DFT-r2SCAN run on Ga3Fe2Mn4 (01-12) surface (space group P-3m1, No. 164) finished: electron work function = 4.2 eV
DFT-r2SCAN run on GaNb3Si (311) surface (space group Cmmm, No. 65) finished: electron work function = 4.2 eV
DFT-r2SCAN run on Mn3P (space group I-4), (001) surface finished: electron work function = 4.3 eV
DFT-r2SCAN run on CoHfSi (101) surface (space group Pnma, No. 62) finished: electron work function = 3.6 eV